Calculated properties

According to optB86b-vdW, neutral zirconium on the niobium site (ZrNb) in NbZr2 (#129) (24-atom cell, Nb-rich) (remark: doubtful: it includes the strain energy of another functional's geometry) has a ΔE_f of 0.1 eV.
According to BEEF-vdW, a neutral lanthanum-site vacancy (VLa) in Ir2LaTi2 (#139) (25-atom cell, from the pure elements) (remark: doubtful: it includes the strain energy of another functional's geometry) has a ΔE_f of 3.8 eV.
According to r²SCAN+rVV10, neutral nitrogen on the carbon site (NC) (site 2 of 2) in C3N5Ti8 (#2) (32-atom cell, from the pure elements) has a ΔE_f of -1.8 eV.
According to MACE-MPA-0 (machine-learned potential), a neutral Al vacancy (14-fold site) in CaNi4Al8 (C2/m) (26-atom cell, from the pure elements) has a ΔE_f of 1.6 eV.
According to PBEsol, a neutral arsenic-site vacancy (VAs) in Al3AsInP3 (#8) (48-atom cell, from the pure elements) has a ΔE_f of 4.1 eV.
At the N12 level, a neutral interstitial nitrogen atom (N(i)) in Ir9Sc2Zr (#123) (24-atom cell, from the pure elements) (remark: doubtful: it includes the strain energy of another functional's geometry) shows a ΔE_f of 0.9 eV.
According to r²SCAN+SOC, a neutral Pt-on-Ge antisite in ScPtGe (Pnma) (24-atom cell, from the pure elements) (remark: doubtful: it includes the strain energy of another functional's geometry) has a ΔE_f of 0.6 eV.
According to r²SCAN+SOC, a neutral Ca interstitial in BaCaN4 (C2) (24-atom cell, from the pure elements) (remark: doubtful: it includes the strain energy of another functional's geometry) has a ΔE_f of 2.4 eV.
At the HSE06 level, a neutral native silver interstitial (Ag(i)) in AgCaSi2Zn (#119) (25-atom cell, from the pure elements) (remark: doubtful: it includes the strain energy of another functional's geometry) shows a ΔE_f of 2.6 eV.
At the PET-OMat-S (machine-learned potential) level, a neutral gallium-site vacancy (VGa) (site 7 of 8) in AsGa4N3 (#6) (32-atom cell, from the pure elements) shows a ΔE_f of 1.3 eV.
At the r²SCAN+rVV10 level, neutral selenium on the palladium site (SePd) (site 2 of 2) in Pd3PtSe8 (#12) (36-atom cell, from the pure elements) (remark: doubtful: the cell, or its vacuum, may be too small for this result) shows a ΔE_f of 1.5 eV.
According to SevenNet-l3i5 (machine-learned potential), a neutral vanadium-site vacancy (v(V)) in PtRhV2 (#65) (32-atom cell, from the pure elements) has a ΔE_f of 1.5 eV.